Al/V co-substituted rutile TiO2 (1 Al and 1 V per 16 f.u., each replacing one Ti), most stable of the configurations tested, unstressed, monoclinic Cm, axes as in ideal rutile with a ≤ b by PBEsol (remark: the same calculation in PBEsol on the r2SCAN+rVV10 structure missed its lab check) → clamped-ion permittivity ε_∞,a 6.99, clamped-ion permittivity along the b axis 6.99, electronic (ion-clamped) permittivity along c 8.23
amorphous SiO2 with 4.1 OH/nm², reaction O-H* + MoCp2H2 → O-MoH(C5H5)2* + H2 (MoCp2H2 = bis(cyclopentadienyl)dihydridomolybdenum) at a full inhibitor layer of bis(dimethylamino)dimethylsilane (bound by SiMe2(NMe2)2 + H* → SiC4H12N* + C2H7N; 2.1 per nm²), 1.45 nm² surface unit cell, gas-phase pressure of 10 Pa by transition-state theory on rev-vdW-DF2//r2SCAN+rVV10 (remark: not checked against measurements; one patch of a glass that a learned potential made; the separated products may be too high; the slab has a lower form; with estimated vibrations) → E_a,des of the gaseous product at 250 °C (Arrhenius) 0.08 eV, base-10 logarithm of the product desorption rate constant in s⁻¹ at 250 °C 11.6
amorphous InGaZnO_x (In/Ga/Zn molar ratio 2/2/1), In atom (bonded to 6 O; 3.49 Å from the defect) at interstitial H (charge -1; as H on metal; nearest metals In at 1.9 Å, In at 2.0 Å, Ga at 2.6 Å, Ga at 3.1 Å and In at 3.1 Å) by r2SCAN (remark: not checked against measurements; a learned potential made the glass; usually not the lowest form at this charge; without the cell's charged background, about 0.2 eV higher per unit of positive charge; with the core hole its sign may differ) → initial-state In 1s core-level binding energy shift relative to the In average in the defect-free film -0.38 eV, ΔE_B(In 1s, initial state) with respect to the same site in the defect-free cell -0.56 eV
isolated neutral Cd–La diatomic system, zero of energy at infinitely separated atoms, lowest electronic state obtained by scalar-relativistic Hartree-Fock (remark: not checked against measurements) → interaction potential at an internuclear distance of 0.35 Å 9750.8 eV, interaction potential at an internuclear distance of 0.4 Å 6815.2 eV, interaction potential at an internuclear distance of 0.45 Å 4900.6 eV, interaction potential at an internuclear distance of 0.5 Å 3609.5 eV, interaction potential at an internuclear distance of 0.6 Å 2010.2 eV, interaction potential at an internuclear distance of 0.7 Å 1185.2 eV
polar orthorhombic ZrO2 with Ge substituting for 6.25% of the cations, (111)-oriented film at 0% biaxial strain, single Zr30Ge2O64 special quasirandom structure by r2SCAN+rVV10 → effective coordination number of Ge 5.5, mean bond length of germanium atoms 1.913 Å, effective coordination number of Zr 6.5, mean bond length of zirconium atoms 2.134 Å, effective coordination number of O 3.2, mean bond length of oxygen atoms 2.114 Å
the gas-phase dissociative ionization e⁻ + GaMe(NEt2) → Ga(NEt2)⁺ + CH3 + 2 e⁻ by B2GP-PLYP-D3(BJ)//ωB97X-D3(BJ) (remark: not checked against measurements) → thermochemical threshold E_th(0 K) 8.31 eV
β-Si3N4 (space group P63/m), C on N's site next to P on Si's site, charge +1, spin 1/2, on the N site with 3 Si at a mean 1.73 Å, about Cs symmetry, nucleus: P with 3 N at 1.66 Å and 1 C at 1.74 Å, part of the defect, 1.74 Å from the atom with the most spin by HSE06 → net spin within the atom's Voronoi cell 0.029 electrons, net s-electron spin within the atom's projector augmented-wave sphere -0.004 electrons, net p-electron spin within the atom's projector augmented-wave sphere -0.006 electrons, N_d↑ − N_d↓ in the atom's PAW sphere 0.023 electrons
hydroxylated α-Al2O3(0001) surface (15.3 bridging OH nm⁻²), reaction O-H* + O-SiH2(NEt2)* → (O)2SiH2* + HNEt2 (later ligand exchange; following O-H* + SiH2(NEt2)2 → O-SiH2(NEt2)* + HNEt2; the grafted Si is bonded to one O of the surface), 1.37 nm² supercell by ωB97M-V//r2SCAN+rVV10 (remark: r2SCAN+rVV10 missed its lab check on barriers; a higher saddle may lie on the way) → E_a 0.92 eV, barrier for the back reaction of the adsorbed products 0.37 eV
Ru(cyclo-CCH2CH2CHCHCH2CH2CH)(CO)3* → Ru(CO)3* + cyclo-CCH2CH2CHCHCH2CH2CH* on Ru(0001) by harmonic transition-state theory on rev-vdW-DF2 (remark: this method missed its lab check on barriers; the saddle is mainly another motion than the bond's breaking) → log10 of the reverse rate coefficient in s⁻¹ per surface site at 300 °C, for unit coverages of the reacting species 8.8
HfZrO4 (space group Pc), complex of a C dopant on an O site and interstitial H (C_{O}–H_{i}), polar orthorhombic phase, Hf and Zr in alternate (001) planes, charge -3, at a 4-fold site of O, C1 symmetry, local vibrational mode: the highest of 4 by r2SCAN (remark: the structure may be metastable in r2SCAN) → mode kinetic energy fraction on the defect H 0.98
gas-phase dissociative electron attachment e⁻ + InH2(NHtBu) → InH2⁻ + NHtBu by r2SCAN-D4//ωB97X-D3(BJ) (remark: not checked against measurements) → thermochemical threshold E_th(0 K) 1.49 eV
electron-induced heterolytic cleavage Cl2O → ClO⁺ + Cl⁻ in the gas phase by PBE0-D3(BJ)//ωB97X-D3(BJ) (remark: not checked against measurements) → thermochemical threshold E_th(0 K) 8.61 eV